Formula & Symmetry & System & Theory & Result & lab value \\
\hline
NiSi & P6$_3$/mmc & - & PBE & DOS within ~0.2 eV of E$_F$ 0.452 states/eV per atom; average electron speed at the Fermi level 6.833 10⁵ m/s; ΔE relative to Pmmn 55.55 meV per atom & - \\
cubic perovskite MgTiO$_3$ & - & - & MACE-MPA-0 (machine-learned potential) & formation energy -2.65 eV atom⁻¹ & MgTiO3 (R-3): formation enthalpy = -1571.8 kJ/mol (298 K) \\
In$_5$PAs$_4$ & I$\bar{4}$m2 & +1.5% [110] uniaxial strain & HSE06 & calculated electronic band gap 0.47 eV & - \\
MoCrS$_4$ & P$\bar{6}$m2 & - & optB86b-vdW & calculated electronic band gap 0.17 eV & - \\
Al$_2$B$_2$N$_3$Sb & Amm2 & at p = 4 GPa & revPBE & DOS within ~0.2 eV of E$_F$ 0.161 states/eV per atom & - \\
TiIn & R$\bar{3}$m & - & r2SCAN & volume per atom 19.8 Å^3/atom & - \\
Cd$_4$Ni$_2$Se$_3$Te$_3$ & Pm & - & PBE & DOS within ~0.4 eV of E$_F$ 0.524 states/eV per atom; spin polarization near E$_F$ -21.31 %; largest local magnetic moment (spin contribution) 0.811 μB & - \\
CsP$_4$F$_{13}$ & I$\bar{4}$ & - & PBE & hole effective mass (harmonic mean over directions) 4.342 m_e & - \\
BiRuO$_3$ & R3c & under biaxial strain of +1% in the (11$\bar{2}$0) plane & MACE-MPA-0 (machine-learned potential) & strain energy per atom 0.868 meV per atom; direction-averaged in-plane stress σ$_{ip}$ (positive for tension) 1.055 GPa & - \\
H$_2$MnFeO$_4$ & Pmc2$_1$ & uniaxial [010] strain of -1.5%, laterally clamped & PET-OMat-S (machine-learned potential) & strain energy per atom 1.073 meV per atom; stress along the uniaxial loading direction (positive for tension) -2.620 GPa & - \\
Ag$_3$Ti$_3$CrO$_8$ & R$\bar{3}$m & - & PBE+U & formation energy -2.29 eV atom⁻¹ & - \\
MgGeO3 & R32 & +0.8% biaxial strain in the (11-20) plane & PBE & strain energy per atom 1.154 meV per atom; direction-averaged in-plane stress σ$_{ip}$ (positive for tension) 2.593 GPa & - \\